| Crystal | Functional | Remark | Result |
|---|---|---|---|
| Fddd TiSi2 (111)/F-43m CdTe (110) interface | r2SCAN+rVV10 with HSE06 band edges | this method failed a lab check: a barrier's change between two metals on one substrate | n-type barrier height 0.24 eV; p-type barrier height 1.05 eV |
| PbHf0.5Ti0.5O3/SrTiO3 heterojunction, strained to SrTiO3 (001) | a dielectric-dependent hybrid with spin–orbit coupling | this method failed a lab check: barrier for electrons | CBM of SrTiO3 relative to PbHf0.5Ti0.5O3 -0.505 eV |
| MgIr2 on InGaAs2(110) | DFT-r2SCAN | - | interface energy E_int 0.55 J m-2 |
| Cu (111)/V-terminated SrVO3 (001) | r2SCAN+rVV10 | - | W_sep 1.31 J m-2; adhesion work (no more than twice the surface energy of the metal) 1.31 J m-2; contact angle θ 107 degrees; interfacial distance 2.16 angstrom |
| P-4m2 HgCdTe2 (001) [zincblende (100)] grown on P-3m1 SnSe2 (0001) | r2SCAN+rVV10 with HSE06 band edges | - | VBM of HgCdTe2 relative to SnSe2 1.17 eV; CBM of HgCdTe2 relative to SnSe2 0.33 eV |
| AlGaAs2 (001) contacted by HfSi | r2SCAN with HSE06 band edges | this method failed a lab check: a barrier's change between two contacts on one III–V crystal; this method failed a lab check: a barrier's change between two nitrides or other such compounds on Si or Ge | n-type barrier height 0.98 eV; p-type barrier height 0.76 eV |
| Pd3Hf on an a-HfO2 substrate | DFT-r2SCAN | a learned potential made the glass; this method failed a lab check: effective work function on HfO₂ | effective workfunction Φ_eff 4.145 eV |
| β-Ga2O3/β-(Al0.125Ga0.875)2O3 heterojunction, strained to β-(Al0.125Ga0.875)2O3 (001) | a dielectric-dependent hybrid with spin–orbit coupling | this method failed a lab check: barrier for holes | VBM of β-Ga2O3 relative to β-(Al0.125Ga0.875)2O3 0.013 eV |
| P-3m1 Ni2In3 (01-11) with a Pm-3m VIr3 (110) overlayer | r2SCAN+rVV10 | - | W_sep 3.59 J m-2; minimum distance across the interface d_min 2.44 angstrom; contact potential difference Φ(VIr3) − Φ(Ni2In3) 0.43 eV |
| Pnma CaTiO3 (010) with a Pnnm Pd2B (101) overlayer | r2SCAN+rVV10 | - | minimum distance across the interface d_min 2.25 angstrom; interface dipole 2.48 eV |
| InAlP2 (001) contacted by Yb | r2SCAN with HSE06 band edges | this method failed a lab check: a barrier's change between two contacts on one III–V crystal; this method failed a lab check: a barrier's change between two nitrides or other such compounds on Si or Ge | n-type barrier height 0.61 eV; p-type barrier height 1.62 eV |
| Al0.1875Ga0.8125As0.25Sb0.75/Al0.5Ga0.5As0.8125Sb0.1875 heterojunction, strained to InP (001) | HSE06 with spin–orbit coupling | - | CBM of Al0.5Ga0.5As0.8125Sb0.1875 relative to Al0.1875Ga0.8125As0.25Sb0.75 -0.082 eV; VBM of Al0.1875Ga0.8125As0.25Sb0.75 relative to Al0.5Ga0.5As0.8125Sb0.1875 0.537 eV; calculated band gap of Al0.1875Ga0.8125As0.25Sb0.75 0.905 eV; calculated band gap of Al0.5Ga0.5As0.8125Sb0.1875 1.360 eV |